Calculations on PaHBr2 [R3m, no. 160] with r²SCAN+rVV10 yield a sizes of spin moments (with spin-orbit coupling, Pa) of 1.08 μB and a net spin moment (with spin-orbit coupling) of 1.94 μB per formula unit.
Calculations on RbTl2TcBr8 [P2/m, no. 10] with r²SCAN+rVV10 yield a sizes of spin moments (with spin-orbit coupling, Tc) of 1.94 μB.
Calculations on CrPd4PtP [P4/mmm, no. 123] with DFT-r2SCAN yield a sizes of spin moments (with spin-orbit coupling, Cr) of 3.42 μB and a net spin moment (with spin-orbit coupling) of 3.50 μB per formula unit.
Calculations on VAu [C2/m, no. 12] with DFT-r2SCAN yield a sizes of spin moments (with spin-orbit coupling, V) of 1.32 μB.
Calculations on Na3BiPu2S6 [C2/m, no. 12] with DFT-r2SCAN yield a sizes of spin moments (with spin-orbit coupling, Pu) of 4.56 μB.
With DFT-r2SCAN, we obtain for ScHfAg4 [P4/mmm] a sizes of spin moments (with spin-orbit coupling, Hf) of 0.18 μB.
Calculations on CeOs2B2 [Fddd, no. 70] with DFT-r2SCAN yield a sizes of spin moments (with spin-orbit coupling, Ce) of 0.42 μB and a net spin moment (with spin-orbit coupling) of 0.38 μB per formula unit.
Calculations on Ba3Np2PuO9 [P-3m1, no. 164] with r²SCAN+U yield a sizes of spin moments (with spin-orbit coupling, Np) of 2.44 μB and a sizes of spin moments (with spin-orbit coupling, Pu) of 3.36 μB.
With r²SCAN+U, we obtain for CsTl2CeBr6 [P21/c, no. 14] a sizes of spin moments (with spin-orbit coupling, Ce) of 1.00 μB and a net spin moment (with spin-orbit coupling) of 0.99 μB per formula unit.
With DFT-r2SCAN, we obtain for Ta3Cr2Ru [P4/mmm, no. 123] a sizes of spin moments (with spin-orbit coupling, Ta) of 0.14 μB, a sizes of spin moments (with spin-orbit coupling, Cr) of 0.67 μB and a net spin moment (with spin-orbit coupling) of 0.78 μB per formula unit.
Calculations on Li2TlCrF6 [C2/c, no. 15] with r²SCAN+U yield a sizes of spin moments (with spin-orbit coupling, Cr) of 2.40 μB and a net spin moment (with spin-orbit coupling) of 3.00 μB per formula unit.
With DFT-r2SCAN, we obtain for KRhPu2S4 [Cmcm, no. 63] a sizes of spin moments (with spin-orbit coupling, Rh) of 0.44 μB and a sizes of spin moments (with spin-orbit coupling, Pu) of 4.36 μB.